Simulation summary

r2SCAN meta-GGA run on near-interface N vacancy complexed with 2 H atoms for Si3N4 on the polar faces of Al0.25Ga0.75N, 1.2 Å into the amorphous Si3N4 from interface 1, the metal face, (0001), of Al0.25Ga0.75N against Si3N4 (remark: one site in one model; a metastable level in HSE06; the same calculation in HSE06 missed its lab check) finished: transition level above valence band of Al0.25Ga0.75N (0/-1) = 2.43 eV